ordered RbSb<sub>0.5</sub>P<sub>0.5</sub> (P2<sub>1</sub>2<sub>1</sub>2<sub>1</sub>) | r2SCAN+rVV10 | density 3.76 g/cm³ | energy above competing phases 38 meV/atom | cohesive energy 2.53 eV/atom
Mg<sub>26</sub>Ba<sub>7</sub>P<sub>7</sub> (P4/mmm) | r2SCAN | density 2.79 g/cm³ | energy above competing phases 185 meV/atom | cohesive energy 2.42 eV/atom | states at Fermi level 0.48 per eV per atom
LaOsSi3 (I4mm) | r2SCAN | density 7.48 g/cm³ | energy above competing phases 2 meV/atom | cohesive energy 5.86 eV/atom | states at Fermi level 0.37 per eV per atom
InKO<sub>2</sub> (R-3m) | r2SCAN+rVV10 | density 5.40 g/cm³ | energy above competing phases -136 meV/atom | cohesive energy 4.20 eV/atom
Li<sub>2</sub>GeWO<sub>6</sub> (R3) | PBEsol | density 6.42 g/cm³
MoUB<sub>2</sub> (Pnma) | r2SCAN | density 11.43 g/cm³ | energy above competing phases 106 meV/atom | cohesive energy 6.25 eV/atom | states at Fermi level 0.67 per eV per atom
AuI<sub>2</sub>Br (P-42<sub>1</sub>m), NSP calculation | r2SCAN+rVV10 | density 6.43 g/cm³ | cohesive energy 2.12 eV/atom
CdBa<sub>2</sub> (I4/mmm) | r2SCAN | density 4.52 g/cm³ | energy above competing phases -12 meV/atom | cohesive energy 1.98 eV/atom | states at Fermi level 1.05 per eV per atom
Tl8B2Se6BrCl (Amm2) | r2SCAN | density 6.65 g/cm³ | energy above competing phases 12 meV/atom | cohesive energy 3.14 eV/atom
Nb<sub>3</sub>GeC (Cmcm) | PBEsol | density 8.35 g/cm³ | states at Fermi level 0.45 per eV per atom
Na<sub>4</sub>TiO<sub>9</sub>P<sub>2</sub> (Aem2) | r2SCAN | density 2.79 g/cm³ | energy above competing phases -12 meV/atom | cohesive energy 5.19 eV/atom
CaLiCl<sub>3</sub> (R-3c) | r2SCAN+rVV10 | density 2.06 g/cm³ | energy above competing phases 46 meV/atom | cohesive energy 4.04 eV/atom
YMg2In (P4/mmm) | r2SCAN | density 4.30 g/cm³ | energy above competing phases 44 meV/atom | cohesive energy 2.83 eV/atom | states at Fermi level 0.50 per eV per atom
NbSc<sub>2</sub>Sb<sub>3</sub> (R-3m) | PBE | density 6.16 g/cm³ | energy above competing phases 110 meV/atom | cohesive energy 4.50 eV/atom | states at Fermi level 0.40 per eV per atom
Pt<sub>2</sub>NiZr (P4/mmm) | r2SCAN | density 14.72 g/cm³ | energy above competing phases 3 meV/atom | cohesive energy 6.34 eV/atom | states at Fermi level 0.18 per eV per atom
PtPrSb (F-43m) | r2SCAN | density 9.79 g/cm³ | energy above competing phases -97 meV/atom
Fe<sub>2</sub>ThSi<sub>2</sub> (I4/mmm) | r2SCAN | density 8.08 g/cm³ | cohesive energy 5.46 eV/atom | states at Fermi level 0.482 per eV per atom
NiMoSi (Pnma) | r2SCAN | density 8.06 g/cm³ | energy above competing phases 29 meV/atom | cohesive energy 5.47 eV/atom | states at Fermi level 0.55 per eV per atom
HP3-SiS<sub>2</sub> | r2SCAN | density 2.28 g/cm³ | energy above competing phases 22 meV/atom | cohesive energy 4.26 eV/atom [experimental value: SiS2 (Ibam): cohesive energy = 4.21 eV per atom (heats of formation); SiS2 (orthorhombic, Ibam): density = 2.02 g/cm³]
Li2Pd2Bi (R-3m) | r2SCAN | density 8.64 g/cm³ | energy above competing phases 52 meV/atom | cohesive energy 3.16 eV/atom | states at Fermi level 0.38 per eV per atom
Hf<sub>3</sub>GeO<sub>8</sub> (P2/c) | r2SCAN | density 9.50 g/cm³ | energy above competing phases 32 meV/atom | cohesive energy 7.09 eV/atom
BaNa<sub>2</sub>Rb<sub>2</sub>P<sub>2</sub> (R-3m) | r2SCAN+rVV10 | density 3.27 g/cm³ | energy above competing phases 35 meV/atom | cohesive energy 2.49 eV/atom
PbBiScSe4 (P2/m) | r2SCAN+rVV10 | density 6.34 g/cm³ | energy above competing phases 52 meV/atom | cohesive energy 3.95 eV/atom
AlTi<sub>2</sub>ScC (P4/mbm) | r2SCAN+rVV10 | density 3.85 g/cm³ | cohesive energy 5.75 eV/atom | states at Fermi level 0.657 per eV per atom